With r2SCAN+rVV10 shifted to the HSE06 gap, we obtain for Bi2MgTe4 (R-3m, No. 166) a refractive index n (λ → ∞) of 4.09, a high-frequency relative permittivity of 16.7, a n(589 nm) of 6.36, a static electronic birefringence of 0.072, a birefringence at 589 nm of 0.003 and a direct-transition absorption onset at α = 1 × 10⁴ cm⁻¹ of 1.53 eV.
With r2SCAN+rVV10, we obtain for Cs2PdRh2S4 (Fmmm) an n-type DOS effective mass of 6.9 m_0, an electron effective density of states (Nc) at 300 K of 4.5e+20 cm⁻³, a separation between the lowest conduction band and the next one of the same spin of 0.02 eV, a hole effective mass mh* of 2.2 m_0, a density-of-states mass md* for holes of 4.2 m_0 and a hole effective density of states (Nv) at 300 K of 2.1e+20 cm⁻³.
With r²SCAN, we obtain for KAl9O14 (P2_1/c, No. 14) an elastic tensor component C44 of 112 GPa, an elastic tensor component C55 of 84.7 GPa, an elastic tensor component C66 of 93.2 GPa, an elastic tensor component C15 of 2.1 GPa, an elastic tensor component C25 of 13.3 GPa and an elastic tensor component C35 of 18.2 GPa.
With r²SCAN, we obtain for Ti8WGa2 (C2/m, No. 12) a n(Ti 3d) per atom summed over filled states of 2.9, a titanium 3d band centre (filled states only, Fermi level at zero) of -1.22 eV, a n(W 5d) per atom summed over filled states of 5.2, a tungsten 5d band centre (filled states only, Fermi level at zero) of -1.65 eV, a n(Ga 4s) per atom summed over filled states of 1.2 and a gallium 4s band centre (filled states only, Fermi level at zero) of -6.69 eV.
With r2SCAN+U, we obtain for RaCe2Mn2O7 (I4/mmm, No. 139) a computed Eg of 0.00 eV.
Calculations on Eu2SnS4 (Pbam, No. 55) with r²SCAN yield a dNN(Sn–S) of 2.54 Å and a dNN(Eu–S) of 2.89 Å.
With r²SCAN, we obtain for Ca5Ge4 (C2/m, No. 12) a 450 nm reflectance of 47 %, a 550 nm reflectance of 48 %, a 633 nm reflectance of 42 % and a 650 nm reflectance of 41 %.
Calculations on Ca5N2Se2 (C2/m, No. 12) with r²SCAN yield a dNN(Ca–N) of 2.32 Å and a dNN(Ca–Se) of 2.87 Å.
Calculations on SrCe(PO4)2 (C2/m, No. 12) with r2SCAN shifted to the HSE06 gap yield a refractive index nb at 589 nm of 1.83, a refractive index at 589 nm in a direction 21° from the a axis of 1.85 and a refractive index (589 nm, 23° from c) of 1.90.
Calculations on Sc2H4S (R-3m, No. 166) with HSE yield a computed smallest direct band-gap energy Eg,dir of 0.39 eV, a computed band gap with SOC of 0.25 eV and a computed direct gap Eg,dir with spin-orbit coupling included of 0.38 eV.
Calculations on LaCu2Ga2 (I4/mmm, No. 139) with r²SCAN yield a dNN(Cu–Ga) of 2.47 Å and a dNN(La–Cu) of 3.27 Å.
With r²SCAN, we obtain for Mg4PdSn3 (P4/mmm, No. 123) an absorption cross section per unit volume of a small sphere in water from 400 to 700 nm of 15 μm²/μm³ and an absorption cross section per unit volume of a small sphere in water from 700 to 1350 nm of 1.2 μm²/μm³.